Simulation summary

Compound	System	Theory	Remark	Si-H bond length of the adsorbed species [Å]	Silicon–silicon bond length in the adsorbate [Å]
Si2H6 adsorbed on Si-terminated IrSi(011) (axes b < a < c) precovered with 8.9 Cl per nm²	1.57 nm² cell	rev-vdW-DF2	-	1.49	2.35
Si3H8 adsorbed on the Ni/Si-terminated (111) surface of NiSi precovered with 0.6 iPr-dad per nm²	1.54 nm² cell, iPr-dad: 1,4-diisopropyl-1,4-diazabutadiene	rev-vdW-DF2	an adsorbed state may be short-lived	1.50	2.35